We ran r2SCAN+D3(BJ) on calcium chloride(101) surface [No. 136] (thickness t = 6.9 Å) and found that its ionization potential is 7.68 eV.
When AlCsSe2(001) surface [No. 15] (thickness t = 5.5 Å) is calculated with r²SCAN, the ionization potential is 4.95 eV.
When Al2BAs3(010) surface [No. 44] (thickness t = 11.4 Å) is calculated with r²SCAN, the ionization potential is 4.82 eV.
When a thin film exposing the (10-10) face of AuCaSb (≈8 Å thick, Au → Ag substitution at the outermost Au sites) is calculated with GGA-PBEsol, the ionization potential is 4.11 eV.
We ran mBEEF on Al3GaInSb5(010) surface [No. 44] (thickness t = 8.8 Å) and found that its ionization potential is 5.10 eV.
We ran GGA-PBEsol on BaH4O2Br2(001) surface [No. 15] (thickness t = 11.4 Å) and found that its ionization potential is 6.56 eV.
We ran GGA-PBEsol on FeLiCs2Cl6(110) surface [No. 225] (thickness t = 14.1 Å) (remark: not the ground state) and found that its ionization potential is 6.15 eV.
We ran HSE06 on the (001) surface of SrZnF4 [I41/a] (8.7 Å film) and found that its ionization potential is 9.60 eV.
We ran PBEsol+D3(BJ) on an ultrathin sheet of BiTe2 [No. 12] (thickness of 3 layers) and found that its ionization potential is 4.52 eV.
We ran rVV10 on an ultrathin sheet of HgPH3 [No. 11] (thickness of 3 layers) and found that its ionization potential is 5.36 eV.
When AlCaSi(100) surface [No. 109] (thickness t = 4.2 Å) is calculated with HSE06 (remark: doubtful), the ionization potential is 3.21 eV.
When InSc2N3(001) surface [No. 63] (thickness t = 4.5 Å) is calculated with LDA, the ionization potential is 4.52 eV.
We ran rVV10 on an ultrathin sheet of SbSeO [No. 5] (thickness of 3 layers) and found that its ionization potential is 5.12 eV.
We ran HSE06 on Sc4S5Se(010) surface [No. 12] (thickness t = 5.5 Å) and found that its ionization potential is 5.70 eV.
We ran HSE06 on L-Mg2NF(001) surface (thickness t = 7.5 Å) and found that its ionization potential is 4.61 eV.
When ZnCd4O5(11-20) surface [No. 160] (thickness t = 5.2 Å) is calculated with HISS, the ionization potential is 6.83 eV.